Simulation summary

CeRuIn₅ (space group P4/mmm, tetragonal); DFT-r2SCAN; electron occupation of the 5s subshell per indium atom: 1.1; occupied In 5s band center relative to the Fermi level: -5.51 eV; electron occupation of the 5p subshell per indium atom: 1.8; occupied In 5p band center relative to the Fermi level: -2.87 eV
Ni₂Ga (space group C2/m, monoclinic); DFT-r2SCAN; resistivity–mean free path product along the worst axis: 20.7 ×10⁻¹⁶ Ω m²
ZrGeO4 (space group I41/amd); DFT-r2SCAN; basal-plane hole effective mass: 2.0 m_e; m*h,∥c: 5.6 m_e
CaCd₂In (space group Cmcm, orthorhombic); DFT-r2SCAN; interband contribution to ε2 at 0.5 eV: 37; interband contribution to ε2 at 0.75 eV: 20; interband contribution to ε2 at 1 eV: 23; interband contribution to ε2 at 1.25 eV: 23; interband contribution to ε2 at 1.5 eV: 30; interband contribution to ε2 at 2 eV: 32
C₁₄H₁₄CdN₆O₃S₂ (space group C2/c, monoclinic); r²SCAN+rVV10; effective mass of electrons along the ab-plane normal: 5.6 m_e; electron effective mass me* along the b direction: 6.6 m_e; effective electron mass in the a direction: 19 m_e
MnFeGe (space group Pnma, orthorhombic); r²SCAN+SOC; anisotropy constant K: 0.72 MJ/m³; magnetic anisotropy energy (MAE): 0.087 meV per magnetic atom; μ₀H_a: 1.1 T; κ (magnetic hardness): 0.59; BH_max limit: 517 kJ/m³; spin magnetization μ₀M: 1.61 T
Y₂VRu₅Si₂ (space group P4/mbm, tetragonal); DFT-r2SCAN; heat of formation: -0.64 eV atom⁻¹
Li₂TiV₂S₆ (space group C2/m, monoclinic); DFT-HSE06; computed energy gap: 0.88 eV
gaudefroyite (Ca₄Mn₃O₃(BO₃)₃(CO₃)); r²SCAN+U; dE_g/dP: 15.4 meV/GPa; computed bandgap volume deformation potential αV: -1.74 eV; computed volume deformation potential of the minimum direct band gap: -2.54 eV; d(log moment)/d(log volume): 0.15; hydrostatic bulk modulus: 113 GPa
Na₂TlSn₂Cl₇ (space group Imm2, orthorhombic); r²SCAN+SOC; spin splitting ΔEVB: 10 meV; valence-band spin-splitting coefficient α: 0.44 eV Å; SOC-induced conduction-band spin splitting: 82 meV
Y₈SnGe₅ (space group I4̄, tetragonal); DFT-r2SCAN; bulk elastic modulus: 69 GPa
CaNi2Zn9 (space group I41/amd); DFT-r2SCAN; interband contribution to ε2 at 3 eV: 12; interband contribution to ε2 at 5 eV: 5.4
OsICl₆ (space group C2/m, monoclinic); r²SCAN+rVV10; EFG Vzz (I): 194 ×10²¹ V/m²; asymmetry parameter of the electric field gradient at I: 0.05; unsigned quadrupole coupling constant (QCC) of I: 3223 MHz; max. NQR freq. (I): 966 MHz
VNi₃Pt₆ (space group P2₁/m, monoclinic); DFT-r2SCAN; mean Bader atomic volume of vanadium: 9.1 Å³; mean Bader atomic volume of nickel: 10.1 Å³; mean Bader atomic volume of platinum: 16.5 Å³
Ba₄Y₂Cu₅FeO₁₄ (space group Cmmm, orthorhombic); r²SCAN+U; bulk modulus divided by modulus of rigidity: 1.91; P-wave velocity VP: 5.76 km/s; transverse wave speed cT: 3.19 km/s; mean sound speed: 3.56 km/s; TD: 447 K; κL,min: 1.2 W/mK
K₇NbAs₄ (space group Pmn2₁, orthorhombic); r²SCAN+rVV10; hole effective mass along the a axis: 3.2 m_e; hole effective mass along the b axis: 8.2 m_e; m*h,∥c: 15 m_e